{"compound": "Ba2ZnSi3", "space_group": "Fmmm", "method": "r2SCAN", "mean Bader charge (Ba) [e]": 1.17, "mean Bader charge (Zn) [e]": -0.20, "mean Bader charge (Si) [e]": -0.71}
{"compound": "Mg3Rh2P2", "space_group": "Pbcm", "method": "r2SCAN", "mean Bader charge (Mg) [e]": 1.61, "mean Bader charge (Rh) [e]": -1.25, "mean Bader charge (P) [e]": -1.17}
{"compound": "Zr2Ni", "space_group": "Pnma", "method": "r2SCAN", "mean Bader charge (Zr) [e]": 1.11, "mean Bader charge (Ni) [e]": -2.22}
{"compound": "BaAu4In2Al", "space_group": "R-3m", "method": "r2SCAN", "mean Bader charge (Ba) [e]": 1.33, "mean Bader charge (Au) [e]": -1.06, "mean Bader charge (In) [e]": 0.56, "mean Bader charge (Al) [e]": 1.78}
{"compound": "La2O2S", "space_group": "P63/mmc", "method": "r2SCAN", "mean Bader charge (La) [e]": 2.05, "mean Bader charge (O) [e]": -1.37, "mean Bader charge (S) [e]": -1.36}
{"compound": "Ta6Zn7", "space_group": "R-3m", "method": "r2SCAN", "mean Bader charge (Ta) [e]": 0.49, "mean Bader charge (Zn) [e]": -0.42}
{"compound": "TlRuF5", "space_group": "C2/c", "method": "r2SCAN", "mean Bader charge (Tl) [e]": 0.94, "mean Bader charge (Ru) [e]": 2.21, "mean Bader charge (F) [e]": -0.63}
{"compound": "Y5Co2Pd", "space_group": "I4/mcm", "method": "r2SCAN", "mean Bader charge (Y) [e]": 1.32, "mean Bader charge (Co) [e]": -1.95, "mean Bader charge (Pd) [e]": -2.68}
{"compound": "MgZr(SO4)3", "space_group": "R3c", "method": "r2SCAN", "mean Bader charge (Mg) [e]": 1.81, "mean Bader charge (Zr) [e]": 2.82, "mean Bader charge (S) [e]": 4.16, "mean Bader charge (O) [e]": -1.43}
{"compound": "Rb3TiF6", "space_group": "P-1", "method": "r2SCAN+U", "mean Bader charge (Rb) [e]": 0.91, "mean Bader charge (Ti) [e]": 2.19, "mean Bader charge (F) [e]": -0.82}
{"compound": "Mg2Pd2In", "space_group": "P4/mbm", "method": "r2SCAN", "mean Bader charge (Mg) [e]": 1.58, "mean Bader charge (Pd) [e]": -1.59, "mean Bader charge (In) [e]": 0.02}
{"compound": "Cs3MgBr6", "space_group": "Cmc2_1", "method": "r2SCAN+rVV10", "mean Bader charge (Cs) [e]": 0.86, "mean Bader charge (Mg) [e]": 1.69, "mean Bader charge (Br) [e]": -0.71}
{"compound": "CaSn2Se4", "space_group": "Cmcm", "method": "r2SCAN+rVV10", "mean Bader charge (Ca) [e]": 1.52, "mean Bader charge (Sn) [e]": 1.16, "mean Bader charge (Se) [e]": -0.96}
{"compound": "Zn(AsF6)F", "space_group": "Imma", "method": "r2SCAN", "mean Bader charge (Zn) [e]": 1.56, "mean Bader charge (As) [e]": 3.26, "mean Bader charge (F) [e]": -0.69}
{"compound": "MgNbB4", "space_group": "Immm", "method": "r2SCAN", "mean Bader charge (Mg) [e]": 1.68, "mean Bader charge (Nb) [e]": 1.42, "mean Bader charge (B) [e]": -0.78}
{"compound": "MoPt12Ga3", "space_group": "P4/mmm", "method": "r2SCAN", "mean Bader charge (Mo) [e]": 1.31, "mean Bader charge (Pt) [e]": -0.35, "mean Bader charge (Ga) [e]": 0.97}
{"compound": "Rh2TiIn", "space_group": "Fm-3m", "method": "r2SCAN", "mean Bader charge (Rh) [e]": -1.00, "mean Bader charge (Ti) [e]": 1.51, "mean Bader charge (In) [e]": 0.49}
{"compound": "Ba5Sr5Ca2", "space_group": "C2/m", "method": "r2SCAN", "mean Bader charge (Ba) [e]": 0.30, "mean Bader charge (Sr) [e]": 0.10, "mean Bader charge (Ca) [e]": -1.00}
{"compound": "Sr3PtO6", "space_group": "R-3", "method": "r2SCAN", "mean Bader charge (Sr) [e]": 1.61, "mean Bader charge (Pt) [e]": 1.97, "mean Bader charge (O) [e]": -1.13}
{"compound": "In12Sn2Bi7", "space_group": "P-6", "method": "r2SCAN+rVV10", "mean Bader charge (In) [e]": 0.09, "mean Bader charge (Sn) [e]": 0.14, "mean Bader charge (Bi) [e]": -0.20}
{"compound": "Cs4Sn3Br10", "space_group": "I4/mmm", "method": "r2SCAN+rVV10", "mean Bader charge (Cs) [e]": 0.88, "mean Bader charge (Sn) [e]": 1.17, "mean Bader charge (Br) [e]": -0.70}
{"compound": "Fr5CuBi2", "space_group": "R-3m", "method": "r2SCAN+rVV10", "mean Bader charge (Fr) [e]": 0.63, "mean Bader charge (Cu) [e]": -0.33, "mean Bader charge (Bi) [e]": -1.41}
{"compound": "Na4Bi3InTe8", "space_group": "R-3m", "method": "r2SCAN+rVV10", "mean Bader charge (Na) [e]": 0.84, "mean Bader charge (Bi) [e]": 0.88, "mean Bader charge (In) [e]": 0.97, "mean Bader charge (Te) [e]": -0.88}
{"compound": "Sc4Ru2RhGa", "space_group": "R-3m", "method": "r2SCAN", "mean Bader charge (Sc) [e]": 1.50, "mean Bader charge (Ru) [e]": -1.69, "mean Bader charge (Rh) [e]": -1.63, "mean Bader charge (Ga) [e]": -1.01}
{"compound": "Cs2BaThSe4", "space_group": "P2/m", "method": "r2SCAN+rVV10", "mean Bader charge (Cs) [e]": 0.78, "mean Bader charge (Ba) [e]": 1.43, "mean Bader charge (Th) [e]": 2.25, "mean Bader charge (Se) [e]": -1.31}
{"compound": "BiSAt", "space_group": "P21/m", "method": "r2SCAN+rVV10", "mean Bader charge (Bi) [e]": 1.20, "mean Bader charge (S) [e]": -0.84, "mean Bader charge (At) [e]": -0.36}
{"compound": "BeSiSb2", "space_group": "I-42d", "method": "r2SCAN+rVV10", "mean Bader charge (Be) [e]": 1.46, "mean Bader charge (Si) [e]": 0.15, "mean Bader charge (Sb) [e]": -0.81}
{"compound": "FeInO3", "space_group": "Pnma", "method": "r2SCAN+U", "mean Bader charge (Fe) [e]": 1.92, "mean Bader charge (In) [e]": 1.96, "mean Bader charge (O) [e]": -1.29}
{"compound": "NbPd5Zn4", "space_group": "P4/mmm", "method": "r2SCAN", "mean Bader charge (Nb) [e]": 0.99, "mean Bader charge (Pd) [e]": -0.56, "mean Bader charge (Zn) [e]": 0.45}
{"compound": "C7H9AgF4O4S2", "space_group": "P-1", "method": "r2SCAN+rVV10", "mean Bader charge (Ag) [e]": 0.52, "mean Bader charge (H) [e]": 0.16, "mean Bader charge (C) [e]": 0.79, "mean Bader charge (O) [e]": -1.24, "mean Bader charge (S) [e]": 0.07, "mean Bader charge (F) [e]": -0.67}
{"compound": "Y4SbTe3", "space_group": "Cmmm", "method": "r2SCAN+rVV10", "mean Bader charge (Y) [e]": 1.66, "mean Bader charge (Sb) [e]": -1.95, "mean Bader charge (Te) [e]": -1.56}
{"compound": "CdInBr3", "space_group": "Pnma", "method": "r2SCAN+rVV10", "mean Bader charge (Cd) [e]": 1.08, "mean Bader charge (In) [e]": 0.75, "mean Bader charge (Br) [e]": -0.61}